Simulation summary

formula & symmetry & system & theory & remark & result \\
\hline
In₃SnBi(100) surface & C2/m & 11.4 Å film & PBEsol & - & density of states within about 0.2 eV of the Fermi level 0.444 states/eV per atom \\
Ba₃Mg₂Zn(110) surface & P4/mmm & 11.6 Å film & r2SCAN & doubtful & density of states within about 0.2 eV of the Fermi level 1.098 states/eV per atom \\
BaCa₂Au₂(100) surface & I4/mmm & 9.6 Å film & MS-PBEl & doubtful & density of states within about 0.2 eV of the Fermi level 0.680 states/eV per atom \\
Zr₅CN₄(010) surface & Immm & 6.9 Å film & PBEsol & doubtful & density of states within about 0.2 eV of the Fermi level 0.254 states/eV per atom \\
LaNi₄In₆(100) surface & I4̄2m & 10.0 Å film & HSE06 & - & density of states within about 0.2 eV of the Fermi level 0.477 states/eV per atom \\
La₆CO₅(010) surface & C2/m & 16.4 Å film & r2SCAN & - & density of states within about 0.2 eV of the Fermi level 0.480 states/eV per atom \\
hcp Ag(101̄1) surface & P6₃/mmc & 8.8 Å film & r2SCAN & - & density of states within about 0.2 eV of the Fermi level 0.279 states/eV per atom \\
RhCu5 & P4/mmm & - & HSE06 & - & density of states within about 0.2 eV of the Fermi level 0.433 states/eV per atom \\
V₃Mo(010) surface & Cmcm & 12.6 Å film & HSE06 & - & density of states within about 0.2 eV of the Fermi level 0.979 states/eV per atom \\
MgZr₂Ti(110) surface & P4/mmm & 6.4 Å film & PBEsol & - & density of states within about 0.2 eV of the Fermi level 1.461 states/eV per atom \\
LaNbMnGe2 & I-4m2 & (100) surface, 8.1 Å film & r2SCAN & - & density of states within about 0.2 eV of the Fermi level 0.566 states/eV per atom; spin polarisation near the Fermi level 6.38 %; largest spin moment on one atom 3.564 μB \\
Sc₂RuZn₂(101) surface & I4/mmm & 9.4 Å film & r2SCAN & doubtful & density of states within about 0.2 eV of the Fermi level 0.364 states/eV per atom \\
Cu₂In(001) surface & Cmcm & 4.3 Å film & r2SCAN+D4 & doubtful & density of states within about 0.2 eV of the Fermi level 0.452 states/eV per atom \\
L10 VPt(110) surface & - & 5.7 Å film & LDA (VWN) & - & density of states within about 0.2 eV of the Fermi level 1.134 states/eV per atom \\
TiMoN & I41md & (110) surface, 7.4 Å film & WC & - & density of states within about 0.2 eV of the Fermi level 0.855 states/eV per atom \\
ordered Hf₀.₄Zr₀.₆C & C2/m & - & SG4 & - & density of states within about 0.2 eV of the Fermi level 0.153 states/eV per atom \\
Sc5Rh6Ga & Immm & (001) surface, 13.3 Å film & GAM & - & density of states within about 0.2 eV of the Fermi level 0.623 states/eV per atom \\
CoCu₃Sn₆(001) surface & P2₁/c & 18.2 Å film & r2SCAN & - & density of states within about 0.2 eV of the Fermi level 0.441 states/eV per atom \\
hcp Co(0001) surface & - & 13.9 Å film & r2SCAN & - & density of states within about 0.2 eV of the Fermi level 0.722 states/eV per atom; spin polarisation near the Fermi level -65.18 %; largest spin moment on one atom 1.958 μB; orbital moment of the most magnetic element 0.083 μB \\
Fe₈Co₂Si(100) surface & C2/m & 20.6 Å film & HISS & - & density of states within about 0.2 eV of the Fermi level 0.199 states/eV per atom; spin polarisation near the Fermi level 8.15 %; largest spin moment on one atom 3.282 μB \\
SrRuIrGa₂(100) surface & I4̄m2 & 10.6 Å film & PBEsol & - & density of states within about 0.2 eV of the Fermi level 0.703 states/eV per atom \\
SrMg2Zn2 & I4/mmm & (100) surface, 13.3 Å film & HSEsol & - & density of states within about 0.2 eV of the Fermi level 0.543 states/eV per atom \\
V₅Mo(100) surface & C2/m & 11.0 Å film & r2SCAN+rVV10 & - & density of states within about 0.2 eV of the Fermi level 1.385 states/eV per atom \\
Ti3Zn2Ga & P4/mmm & - & LDA & - & density of states within about 0.2 eV of the Fermi level 0.983 states/eV per atom \\
AlSnS₂(112̄0) surface & R3̄m & 5.2 Å film & r2SCAN & - & density of states within about 0.2 eV of the Fermi level 0.381 states/eV per atom \\
Sc₆Ru₅Co(001) surface & Immm & 20.0 Å film & PBEsol & - & density of states within about 0.2 eV of the Fermi level 0.885 states/eV per atom \\
Fr₂WOCl₅ & I4mm & - & r2SCAN & - & density of states within about 0.2 eV of the Fermi level 0.517 states/eV per atom \\
MgLaPdSi₂(100) surface & I4̄m2 & 6.3 Å film & HSE06 & - & density of states within about 0.2 eV of the Fermi level 0.503 states/eV per atom \\
Ti₂Rh₃Cu(101̄0) surface & P3̄m1 & 11.1 Å film & HSE06 & - & density of states within about 0.2 eV of the Fermi level 0.418 states/eV per atom \\
NiCu₃(001) surface & Pmmn & 8.6 Å film & HSE06 & - & density of states within about 0.2 eV of the Fermi level 0.258 states/eV per atom \\
Ca2Pd2Bi & C2/c & (010) surface, 11.3 Å film & HSE06 & - & density of states within about 0.2 eV of the Fermi level 0.292 states/eV per atom \\
Ni₃Ge₂ & R3̄m & - & HISS & - & density of states within about 0.2 eV of the Fermi level 0.395 states/eV per atom \\